Computed values

HSE06-D3(BJ)//r2SCAN+rVV10 predicts that the reaction Ge-O-H* + AlMe3 → Ge-O-AlMe2* + CH4 (next cycle's ligand exchange; following O-H* + GeCl4 → O-GeCl3* + HCl and then O-GeCl3* + H2O → O-GeCl2(OH)* + HCl and then O-GeCl2(OH)* + H2O → O-GeCl(OH)2* + HCl and then O-GeCl(OH)2* + H2O → O-Ge(OH)3* + HCl; the grafted Ge is bonded to one O of the surface) on α-cristobalite SiO2(101) with 4.9 single silanols per nm² (1.63 nm² cell) has a lowest unoccupied level of the slab (after the step, with any gaseous product gone, relative to vacuum) of -1.44 eV.

DFT-PBEsol predicts that diffusive transport of boron along the Cu(111)/TiN(111) coincidence interface (TiN terminated by N) (matched at 4:3 surface cells, rotated by 30°, TiN strained by -2.4% and -2.4%) (remark: the same calculation in r2SCAN missed its lab check; an idealized interface) has an activation energy including any defect formation (along [-101]) of 1.16 eV, an activation energy including any defect formation (along [1-21]) of 1.16 eV, an activation energy in the easiest direction minus the bulk's of 0.18 eV and an activation energy in the easiest direction minus the bulk's, plus the segregation energy of -1.31 eV.

RPBE on r2SCAN geometries gives dissolved Rh in MoP (P-6m2) (rich limits set by the pure elements or spontaneous vacancies, ignoring other compounds) (remark: not checked against measurements) an equilibrium activation energy of diffusion as an interstitial, from its most stable site (Mo-rich) of 5.10 eV and an equilibrium activation energy of diffusion as an interstitial, from its most stable site (P-rich) of 6.36 eV.

HSE06 on r2SCAN geometries predicts that an O atom (bonded to 1 In and 2 Ga; 2.30 Å from the defect) at interstitial H (charge -1; as a hydroxyl; nearest metals Ga at 2.6 Å, Ga at 2.6 Å, Ga at 2.8 Å, Ga at 2.8 Å and In at 3.0 Å) in In-Ga-O in the amorphous phase (In:Ga at. ratio 1:5) (remark: such values missed their lab check; a learned potential made the glass; the structure isn't a minimum in HSE06; metals trap two of the electrons, and in HSE06 such forms are almost never as stable as charge +1; includes a lasting rearrangement of the glass) has a quadrupole coupling C_Q of ¹⁷O of 6.00 MHz.

DFT (r2SCAN) gives an O atom (bonded to 3 Ga at 1.81 to 2.07 Å) in Ga-Zn-O in the amorphous phase (Ga:Zn at. ratio 2:1) (defect-free, quenched sample 8) (remark: such values missed their lab check; a learned potential made the glass; the sign means little, as η is near 1) a quadrupole coupling C_Q of ¹⁷O of -5.44 MHz and a field-gradient asymmetry η of 0.98.

r2SCAN on r2SCAN+rVV10 geometries predicts that intact adsorbed Zr(NEtMe)4 on β-Si3N4(0001) surface with 6.0 NH2 and 6.0 NH groups per nm² (coverage 0.67 per nm²) has a shift of the vacuum level by the adsorbate (relative to the adsorbate-free surface) of -0.08 eV.

harmonic transition-state theory on rev-vdW-DF2 gives Al(hfac)(CH3)* -> Al(CH3)* + hfac* on Rh(100) (hfac: hexafluoroacetylacetonate) (remark: this method missed its lab check on barriers) a log10 of the forward rate constant in s⁻¹ (200 °C) of 2.0, a log10 of the forward rate constant in s⁻¹ (300 °C) of 4.0, a log10 of the forward rate constant in s⁻¹ (400 °C) of 5.4 and a log10 of the backward rate constant in s⁻¹ (300 °C, per site at unit coverages) of 8.4.

r2SCAN on r2SCAN+rVV10 geometries predicts that a C atom (bonded to 3 H and C; one of 8 alike) of intact adsorbed Hf(NEt2)4 on clean Ru(0001) (coverage 0.63 per nm²) has a Bader charge of C (ground state) of -0.02 e, a Bader charge of C (with the core hole, counting its charge) of -1.13 e, an adsorbate's gain of Bader electrons with the core hole (which overstates the charge transfer) of 0.54 and a range of the initial-state C 1s shifts over the like atoms (highest less lowest) of 0.37 eV.

DFT (LDA) predicts that polar orthorhombic (Pca21) HfO2 with Mg on 6.25% of the cation sites and Mo on 6.25% of the cation sites (stress-free, one quasi-random Hf28Mg2Mo2O64 cell, uniform polarization reversal with the polar and spacer layers swapping roles) (remark: the same calculation in r2SCAN+rVV10 missed its lab check; another path to the same state is lower; real films switch at far lower fields) has an intrinsic coercive field from the path's steepest slope (forward) of 17.1 MV/cm and an intrinsic coercive field from the path's steepest slope (backward) of 15.7 MV/cm.

binary-encounter-Bethe (BEB) theory on G0W0 levels//ωB97X-D3(BJ) predicts that gaseous PCl2(SH) (name: dichloro(sulfanyl)phosphine) (remark: not checked against measurements) has a total electron-impact ionization cross section at 10 eV of 0.00783 Å², a total electron-impact ionization cross section at 12 eV of 0.576 Å², a total electron-impact ionization cross section at 15 eV of 2.46 Å², a total electron-impact ionization cross section at 20 eV of 6.07 Å², a total electron-impact ionization cross section at 30 eV of 10.7 Å² and a total electron-impact ionization cross section at 50 eV of 14.1 Å².

r2SCAN on HSE06 geometries gives Lu on Hf's site next to Nb on Hf's site in monoclinic HfO2 (P21/c) (charge +1, spin 1/2, about C1 symmetry, nucleus: O with 3 Hf at 2.06 to 2.16 Å, 2.65 Å from the atom with the most spin) a net spin on the atom (in its Voronoi cell) of 0.092 electrons.

hybrid DFT (HSE06) predicts that the point defect Y_Ge in rutile germanium oxide (charge +1, spin 1, about C2v symmetry, nucleus: O with 3 Ge at 1.88 to 1.92 Å, 2.59 Å from the atom with the most spin, mean of 4 alike) has an isotropic ¹⁷O hyperfine coupling a of -3.47 MHz, an axial ¹⁷O hyperfine coupling b (A∥ = a + 2b) of -3.73 MHz, a quadrupole coupling eQVzz/h of ¹⁷O of 7.71 MHz, a field-gradient asymmetry η of 0.13, a net spin on the atom (in its Voronoi cell) of 0.039 electrons and a net s spin on the atom (in its PAW sphere) of 0.001 electrons.